First-principles data

CsCuZrS3 in Cmcm, orthorhombic was studied in DFT-r2SCAN, where its modulus of rigidity equals 28.8 GPa, its E equals 70.7 GPa, its lateral contraction ratio ν equals 0.23, its mass density equals 4.40 g/cm3, its bulk modulus of elasticity equals 40.9 GPa and its A^U equals 1.1. Experimentally, BiTaO4 (phase not stated) has a density of 9.149 g/cm³ (from XRD lattice parameters). Within DFT-r2SCAN, bismuth orthotantalate in Pnc2, orthorhombic is found to have a modulus of rigidity of 37.3 GPa, an E of 101 GPa, a lateral contraction ratio ν of 0.35, a mass density of 9.16 g/cm3, a bulk modulus of elasticity of 103 GPa and an A^U of 2.2. Within DFT-r2SCAN, HfTiAg in P4/nmm, tetragonal is found to have a modulus of rigidity of 53.2 GPa, an E of 139 GPa, a lateral contraction ratio ν of 0.31, a mass density of 9.90 g/cm3, a bulk modulus of elasticity of 119 GPa and an A^U of 0.73. Sc2SnSb in Cmcm, orthorhombic was studied in DFT-r2SCAN, where its modulus of rigidity equals 36.9 GPa, its E equals 94.5 GPa, its lateral contraction ratio ν equals 0.28, its mass density equals 5.56 g/cm3, its bulk modulus of elasticity equals 71.4 GPa and its A^U equals 1.5. Y4Ir2Ga in R-3m, rhombohedral was studied in DFT-r2SCAN, where its modulus of rigidity equals 30.7 GPa, its E equals 83.2 GPa, its lateral contraction ratio ν equals 0.35, its mass density equals 8.29 g/cm3, its bulk modulus of elasticity equals 95.0 GPa and its A^U equals 0.80. Within r2SCAN+U, Sr2FeGe2O7 in P21212, orthorhombic is found to have a modulus of rigidity of 28.8 GPa, an E of 77.2 GPa, a lateral contraction ratio ν of 0.34, a mass density of 4.48 g/cm3, a bulk modulus of elasticity of 79.6 GPa and an A^U of 0.42. Within r2SCAN+rVV10, Y6PtTe3S2 in C2/m, monoclinic is found to have a modulus of rigidity of 42.0 GPa, an E of 104 GPa, a lateral contraction ratio ν of 0.24, a mass density of 6.30 g/cm3, a bulk modulus of elasticity of 66.6 GPa and an A^U of 0.75. Within r2SCAN+rVV10, Cu6TaVTe8 in P-4m2, tetragonal is found to have a modulus of rigidity of 23.6 GPa, an E of 58.7 GPa, a lateral contraction ratio ν of 0.24, a mass density of 6.70 g/cm3, a bulk modulus of elasticity of 37.7 GPa and an A^U of 0.01. ordered AgSe0.5S1.5 in Cc, monoclinic was studied in DFT-r2SCAN, where its modulus of rigidity equals 11.2 GPa, its E equals 30.0 GPa, its lateral contraction ratio ν equals 0.34, its mass density equals 4.81 g/cm3, its bulk modulus of elasticity equals 28.7 GPa and its A^U equals 1.8. Within DFT-r2SCAN, Ba3AuAl4 in Pmmn, orthorhombic is found to have a modulus of rigidity of 9.4 GPa, an E of 25.6 GPa, a lateral contraction ratio ν of 0.36, a mass density of 4.67 g/cm3, a bulk modulus of elasticity of 30.5 GPa and an A^U of 23. Within r2SCAN+rVV10, C4H10N2O10Zn in C2/c is found to have a modulus of rigidity of 6.7 GPa, an E of 18.7 GPa, a lateral contraction ratio ν of 0.39, a mass density of 2.19 g/cm3, a bulk modulus of elasticity of 25.2 GPa and an A^U of 5.2. Mg4As2O in I4/mmm, tetragonal was studied in DFT-r2SCAN, where its modulus of rigidity equals 54.5 GPa, its E equals 134 GPa, its lateral contraction ratio ν equals 0.23, its mass density equals 3.80 g/cm3, its bulk modulus of elasticity equals 83.3 GPa and its A^U equals 0.09.